* electron-attachment-induced fragmentation of vapor-phase CHBrI into CHI⁻ and neutral Br: ωB97M-V//ωB97X-D3(BJ) (remark: not checked against measurements) thermochemical threshold energy at 0 K 1.30 eV
* electron-induced dipolar dissociation of gaseous CoS2 into S⁻ and CoS⁺: ωB97M-V//ωB97X-D3(BJ) (remark: not checked against measurements; a ground state's spin is unsure) thermochemical threshold energy at 0 K 8.79 eV
* dissociative electron capture by gaseous NiHF to give NiF + H⁻: r2SCAN-D4//ωB97X-D3(BJ) (remark: not checked against measurements; an electronic state is unsure) thermochemical threshold energy at 0 K 2.29 eV
* gas-phase dissociative ionization e⁻ + CuCl(py) → CuCl + pyridine⁺ + 2 e⁻, py: pyridine: PBE0-D3(BJ)//ωB97X-D3(BJ) (remark: not checked against measurements) thermochemical threshold energy at 0 K 10.87 eV
* the gas-phase dissociative ionization e⁻ + RhOBr → RhBr⁺ + O + 2 e⁻: r2SCAN-D4//ωB97X-D3(BJ) (remark: not checked against measurements) thermochemical threshold energy at 0 K 12.83 eV
* gas-phase electron-impact dissociative ionization GeBr3I + e⁻ → I⁺ + GeBr3 + 2e⁻: r2SCAN-D4//ωB97X-D3(BJ) (remark: not checked against measurements) thermochemical threshold energy at 0 K 12.69 eV
* electron-induced dipolar dissociation of gaseous CFBr3 into F⁻ and CBr3⁺: B2GP-PLYP-D3(BJ)//ωB97X-D3(BJ) (remark: not checked against measurements) thermochemical threshold energy at 0 K 8.71 eV
* gas-phase dissociative electron attachment e⁻ + SiH2(nPr) → SiH(nPr) + H⁻: r2SCAN-D4//ωB97X-D3(BJ) (remark: not checked against measurements) thermochemical threshold energy at 0 K 2.43 eV
* the gas-phase dissociative ionization e⁻ + AlMeI2 → AlMeI⁺ + I + 2 e⁻: PBE0-D3(BJ)//ωB97X-D3(BJ) (remark: not checked against measurements) thermochemical threshold energy at 0 K 10.26 eV
* the gas-phase dissociative ionization e⁻ + CH2FCHF → CHF=CHF + H⁺ + 2 e⁻, parent molecule: 1,2-difluoroethyl radical: CCSD(T)//ωB97X-D3(BJ) (remark: not checked against measurements) thermochemical threshold energy at 0 K 15.19 eV
* electron-induced dipolar dissociation of gaseous SnCl2I2 into Cl⁻ and SnClI2⁺: PBE0-D3(BJ)//ωB97X-D3(BJ) (remark: not checked against measurements) thermochemical threshold energy at 0 K 7.83 eV
* reaction WCl2(OH)(g) + e⁻ → WCl2⁺(g) + OH⁻(g) + e⁻: B2GP-PLYP-D3(BJ)//ωB97X-D3(BJ) (remark: not checked against measurements) thermochemical threshold energy at 0 K 11.08 eV